At the Boltzmann equation in the hybrid HSE06 level, manganese iridium oxide (MnIrO<sub>4</sub>) (I4<sub>1</sub>md) (temperature: 300) (remark: without scattering by spins) shows a direction-averaged lattice thermal conductivity κ<sub>lat</sub> at 300 K from the HSE06 phonon BTE of 54.38 W/m-K, a lowest directional lattice thermal conductivity at 300 K from the Boltzmann transport equation with HSE06 of 50.39 W/m-K and a κ<sub>L</sub> anisotropy (max/min) at 300 K from the HSE06 phonon BTE of 1.24. According to r2SCAN+U, barium praseodymium nickel oxide (BaPr<sub>2</sub>NiO<sub>5</sub>) (Immm) has a crystallographic density D<sub>x</sub> of 6.79 g/cc and a formation energy ΔE<sub>cp</sub> relative to the most competing phases of -20 meV atom⁻¹. At the PBEsol level, a zirconium carbosulfide MAX phase(10-12) slab shows a work function of 3.2 eV. At the HSE06 level, LaTa2SbO9 (Cmcm) shows a calculated band gap E<sub>g</sub> of 4.6 eV. At the Meep, on r2SCAN level, Nd3PS2 (Immm) shows a polarization contrast ratio of the wire grid at a wavelength of 365 nm of 10.8 dB and a TM transmittance of the wire grid at 365 nm of 75 %. According to an independent-particle absorption spectrum (r2SCAN, shifted to HSE06's gap), Sb5O7I (Pnn2) has a calculated absorption onset relative to the band gap of 0.10 eV, an optical birefringence at 589 nm of 0.052 and a refractive index at a wavelength of 589 nm of 2.22. In the lab, Sb5O7I (2MA (beta), Pc) shows a size of the birefringence of 0.035 (at 632.8 nm, 298 K, in the a-c plane). In the lab, Sb5O7I (2MC (alpha), P21/c) shows a refractive index of 2.25 (n1, first main vibration direction in the a-c plane). At the r2SCAN+rVV10 level, KSbS<sub>2</sub> (C2/c) shows a bulk modulus of 21 GPa. At the perturbation theory (r2SCAN) level, magnesium zinc selenide (Mg<sub>4</sub>ZnSe<sub>5</sub>) (Cmc2<sub>1</sub>) (temperature: 900, bands: hse06, carriers: holes, doping: 19) shows a high-frequency dielectric constant ε<sub>∞</sub> used in the AMSET calculation of 4.6.